Formula & Symmetry & Theory & Remark & Result \\
\hline
Ta-V-W compound TaV₅W₄ & P4/mmm & PET-MAD-S 1.6 (machine-learned potential) & - & G_H 70.24 GPa; modulus of elasticity (Hill average) 188.2 GPa; single-crystal elastic constant C11 312.3 GPa; single-crystal elastic constant C12 139.0 GPa; single-crystal elastic constant C13 139.4 GPa; single-crystal elastic constant C33 302.2 GPa \\
Y-Zn-In compound Y₂ZnIn & P4/mmm & PET-MAD-S 1.6 (machine-learned potential) & - & G_H 28.50 GPa; modulus of elasticity (Hill average) 73.41 GPa; single-crystal elastic constant C11 87.67 GPa; single-crystal elastic constant C12 43.03 GPa; single-crystal elastic constant C13 47.17 GPa; single-crystal elastic constant C33 70.71 GPa \\
Nb5Mo4Al & P4/mmm & PET-OMat-S (machine-learned potential) & - & G_H 57.33 GPa; modulus of elasticity (Hill average) 156.1 GPa; single-crystal elastic constant C11 298.5 GPa; single-crystal elastic constant C12 134.8 GPa; single-crystal elastic constant C13 139.5 GPa; single-crystal elastic constant C33 271.6 GPa \\
calcium silver oxide (CaAgO₂) & C2/m & SevenNet-l3i5 (machine-learned potential) & - & G_H 38.26 GPa; modulus of elasticity (Hill average) 99.30 GPa; highest Gamma-point phonon wavenumber of the calculated cell 468.7 cm^-1; polycrystalline Poisson's ratio ν (Hill average) 0.298; v_L (polycrystal) 4.978 km s⁻¹; v_t (polycrystal) 2.672 km s⁻¹ \\
AlB₂AsPSb & Cm & PET-OMAD-S (machine-learned potential) & - & G_H 57.16 GPa; modulus of elasticity (Hill average) 143.6 GPa; highest Gamma-point phonon wavenumber of the calculated cell 693.8 cm^-1; ΔE_mix vs. P3m1 AlB₂P₂Sb and P3m1 AlB₂As₂Sb 0.407 meV atom⁻¹; polycrystalline Poisson's ratio ν (Hill average) 0.257; empirically estimated Vickers hardness 8.631 GPa \\
Co₄Ca₂Ge₃P & P4mm & MACE-MPA-0 (machine-learned potential) & - & G_H 58.24 GPa; modulus of elasticity (Hill average) 147.2 GPa; single-crystal elastic constant C11 175.3 GPa; single-crystal elastic constant C12 56.06 GPa; single-crystal elastic constant C13 78.27 GPa; single-crystal elastic constant C33 157.0 GPa \\
Ta-Mo-Pt compound Ta₅Mo₄Pt & P4/mmm & PET-OMAD-S (machine-learned potential) & - & G_H 67.35 GPa; modulus of elasticity (Hill average) 183.6 GPa; single-crystal elastic constant C11 328.8 GPa; single-crystal elastic constant C12 177.5 GPa; single-crystal elastic constant C13 161.2 GPa; single-crystal elastic constant C33 347.0 GPa \\
Cr-Rh-Pt compound CrRh₂Pt₃ & Cm & PET-OMat-S (machine-learned potential) & - & G_H 84.67 GPa; modulus of elasticity (Hill average) 226.5 GPa; highest Gamma-point phonon wavenumber of the calculated cell 240.3 cm^-1; polycrystalline Poisson's ratio ν (Hill average) 0.338; v_L (polycrystal) 4.633 km s⁻¹; v_t (polycrystal) 2.294 km s⁻¹ \\
Zr-Mo-Ga compound Zr₄MoGa₃ & I4/mcm & MACE-MPA-0 (machine-learned potential) & - & G_H 58.76 GPa; modulus of elasticity (Hill average) 149.7 GPa; single-crystal elastic constant C11 191.5 GPa; single-crystal elastic constant C12 77.10 GPa; single-crystal elastic constant C13 59.72 GPa; single-crystal elastic constant C33 215.8 GPa \\
ordered Mg₀.₅Cd₀.₅S₀.₅Se₀.₅ & Pmc2₁ & MACE-MPA-0 (machine-learned potential) & - & G_H 15.73 GPa; modulus of elasticity (Hill average) 42.34 GPa; polycrystalline Poisson's ratio ν (Hill average) 0.346; v_L (polycrystal) 4.166 km s⁻¹; v_t (polycrystal) 2.023 km s⁻¹; Debye characteristic temperature from elastic data 226.2 K \\
Ru-Co-Cu compound Ru₃Co₇Cu₄ & P3m1 & PET-OMat-S (machine-learned potential) & - & G_H 82.98 GPa; modulus of elasticity (Hill average) 216.5 GPa; single-crystal elastic constant C11 320.9 GPa; single-crystal elastic constant C12 143.5 GPa; single-crystal elastic constant C13 106.1 GPa; single-crystal elastic constant C33 312.4 GPa \\
PbSnZn₂Cu₄S₈ & Pm & PET-OMAD-S (machine-learned potential) & - & G_H 26.39 GPa; modulus of elasticity (Hill average) 70.41 GPa; highest Gamma-point phonon wavenumber of the calculated cell 336.0 cm^-1; ΔE_mix vs. Pmn21 Cu₂ZnSnS₄ and Pmn21 Cu₂ZnPbS₄ 2.274 meV atom⁻¹; polycrystalline Poisson's ratio ν (Hill average) 0.334; v_L (polycrystal) 4.565 km s⁻¹ \\
Ba-Mg-Pt compound BaMg₅Pt₂ & Immm & PET-OMat-S (machine-learned potential) & - & G_H 20.16 GPa; modulus of elasticity (Hill average) 52.15 GPa; polycrystalline Poisson's ratio ν (Hill average) 0.293; v_L (polycrystal) 3.504 km s⁻¹; v_t (polycrystal) 1.895 km s⁻¹; Debye characteristic temperature from elastic data 218.3 K \\
CaCsSbBr₆ & P312 & DFT (PBEsol) & - & G_H 3.71 GPa; modulus of elasticity (Hill average) 9.99 GPa; single-crystal elastic constant C11 20.30 GPa; single-crystal elastic constant C12 12.22 GPa; single-crystal elastic constant C13 8.28 GPa \\
nickel tin antimonide (NiSnSb₂) & P3m1 & SevenNet-0 (machine-learned potential) & doubtful: it relaxed to a cell whose proportions differ from the given one's by over 8% & G_H 5.78 GPa; modulus of elasticity (Hill average) 16.71 GPa; single-crystal elastic constant C11 64.40 GPa; single-crystal elastic constant C12 47.35 GPa; single-crystal elastic constant C13 41.73 GPa; single-crystal elastic constant C33 61.75 GPa \\
BaMgO2 & P3121 & HSEsol & - & G_H 43.91 GPa; modulus of elasticity (Hill average) 113.6 GPa; single-crystal elastic constant C11 151.1 GPa; single-crystal elastic constant C12 69.10 GPa; single-crystal elastic constant C13 59.51 GPa; single-crystal elastic constant C33 146.5 GPa \\